First-principles data

formula; symmetry; system; theory; remark; result
Li4Mg4Zn4Ta7VN20; P1; -; HSE06 hybrid DFT; -; net magnetic moment μ 0.00 μB per atom
CsSrSi2NH6F22; P1, No. 1; -; r2SCAN meta-GGA; -; "shear modulus μ 4 GPa; elastic modulus 11 GPa"
Ca4Y2Mn3Al9; P-3m1, No. 164; -; r2SCAN meta-GGA; -; bulk modulus B_0 64 GPa
KLi3S2(01-11); P-3m1, No. 164; -; r2SCAN meta-GGA; -; ionization potential 4.11 eV
CoMnF6; P-1; -; r2SCAN+U; -; "E(trial's own order) − E(lowest order found, collinear or not) 1.9 meV per magnetic atom; energy gain of noncollinear order at fixed geometry 1.7 meV per magnetic atom; stabilisation energy of non-collinear magnetic order with respect to the lowest-energy collinear order 1.9 meV per magnetic atom; noncoplanar energy gain ΔE vs. the lowest collinear or coplanar spin arrangement 0.0 meV per magnetic atom; E_FM − E_min (minimum over collinear and non-collinear orders) 60 meV per magnetic atom"
tungsten digermanide (WGe2); I4/mmm, No. 139; (001) facet; r2SCAN meta-GGA; -; surface energy 1.67 J m⁻²
NaCd4BiAs4; P2/m, No. 10; -; r2SCAN+rVV10; -; "shear modulus μ 26 GPa; elastic modulus 67 GPa"
Pd2InF7; P21212; -; r2SCAN meta-GGA; -; "volumetric mass density 5.43 g/cm³; energy above the lowest-energy combination of other phases 11 meV per atom; cohesion energy 3.63 eV/atom"
Mn2O(AsO4); C2/c; -; r2SCAN meta-GGA; -; V/N 12.3 A^3/atom
Mn3InC; Pm-3m, No. 221; -; r2SCAN meta-GGA; the magnetic order is undecided; net magnetic moment μ 0.00 μB per atom
Cs2ZnSiS4; C2, No. 5; -; r2SCAN meta-GGA; -; "volumetric mass density 3.29 g/cm³; energy above the lowest-energy combination of other phases -7 meV per atom; cohesion energy 3.67 eV/atom"
YGe2N3; P6322; -; r2SCAN meta-GGA; -; "volumetric mass density 5.43 g/cm³; cohesion energy 5.07 eV/atom"
Ca5Bi6NiO12Cl6; Pm; -; r2SCAN+rVV10; -; V/N 19.1 A^3/atom
MnNb7Se14; P-6, No. 174; -; r2SCAN+rVV10; -; formation energy from the elements -0.99 eV/atom
La5Ti4OsO18; R3; -; r2SCAN+U; -; volumetric mass density 6.47 g/cm³
FeGeS2; C2/c, No. 15; -; r2SCAN+rVV10; -; "largest local moment 3.17 Bohr magnetons; J_s 0.00 T; FM stabilisation energy against the most favourable competing order -160 meV per magnetic atom"